Calculated properties

Task: estimate the r2SCAN+rVV10 result for a vacuum-separated ZrO<sub>2</sub> (101) slab containing 8 cation planes and constructed from the non-centrosymmetric orthorhombic structure (space group Pca2_1) (P along c, 1 F⁻ added to the P+ surface and 1 H⁺ to the P− surface per 37 Å²) (remark: not checked against measurements; the bare film is only metastable).
Answer: ΔE per surface charge pair added by HF uptake, vs. the bare slab (negative if favorable) -3.938 eV

Q: What does PBEsol on r2SCAN+rVV10 geometries give for a freestanding (112)-oriented tetragonal HfO<sub>2</sub> (P42/nmc) thin film with a thickness of 8 cation layers (Miller indices referred to a 3.6 × 3.6 × 5.2 Å cell, 4 H<sub>2</sub>O adsorbed per 36 Å² surface cell on each side) (remark: the same calculation in r2SCAN+rVV10 missed its lab check; the bare film is only metastable; it may have no barrier to the lower form; only metastable)?
A: The ΔE<sub>ads</sub> per H<sub>2</sub>O vs. the bare slab (exothermic if negative) is -1.353 eV.

Q: What does one-shot HSE06 on r2SCAN+rVV10 orbitals and geometries give for a freestanding (101)-oriented tetragonal Hf<sub>0.5</sub>Zr<sub>0.5</sub>O<sub>2</sub> (P42/nmc) thin film with a thickness of 5 cation layers (orientation given in the axes of a 3.6 × 3.6 × 5.2 Å cell, Hf planes alternating with Zr planes, 1 HCl per surface, in-plane cell area 45 Å²) (remark: not checked against measurements; the bare film is only metastable)?
A: The ΔE<sub>ads</sub> per HCl vs. the bare slab (exothermic if negative) is -1.936 eV.